Simulation summary

crystal	space group	system	method	remark	result
AgIn4Ni	P4/mmm	-	PBEsol	-	density of states within about 0.2 eV of the Fermi level 0.418 states/eV per atom
Ge2NbSi2W	C2/m	-	r2SCAN	-	lattice constant a 8.765 Å; lattice constant b 3.299 Å; lattice constant c 6.609 Å; density 8.950 g/cm³; mean distance to the nearest neighbour 2.668 Å; β of the conventional cell 111.8 °
CdSe3Sn3Te	Amm2	-	r2SCAN	-	volume 27.6 Å³/atom
Eu4Pd5P5	Cmcm	-	PBE+U	-	calculated gap between filled and empty bands at the mesh's k-points, which can be wider than the band gap (0 if under 0.1 eV) 0.00 eV
CuGd2Zn2	C2/m	-	PET-OMat-S (machine-learned potential)	-	bulk modulus 59 GPa
C16H11ClO	P1	+0.5% biaxial strain in the (001) plane	r2SCAN+D3(BJ)-ATM	-	hole mass (harmonic mean over directions) 2.780 m_e
CN2V3W	Imm2	+2.4% biaxial strain in the (010) plane	MS1	-	density of states within about 0.2 eV of the Fermi level 0.595 states/eV per atom
Sb3Ga3N5As	P3m1	on the lattice of In3Ga3N5As	HSE06	-	density of states within about 0.4 eV of the Fermi level 0.217 states/eV per atom
Ag3C6HgKN6	P312	-	PBEsol	doubtful: it relaxed to a cell whose proportions differ from the given one's by over 8%	energy of formation 0.41 eV/atom
Ti5Mg2	C2/m	+2.25% uniaxial strain along [010], other dimensions held	r2SCAN	-	mean distance to the nearest neighbour 2.900 Å; shortest distance from Mg to its first shell of neighbours 2.897 Å; longest distance from Mg to its first shell of neighbours 3.042 Å
AgAsI6Li2	R-3	at 2 GPa	PBEsol	-	volume 28.1 Å³/atom
Sc2IrZn	Fm-3m	-	r2SCAN	-	lowest optical phonon at the zone centre (negative if imaginary) 95.16 cm⁻¹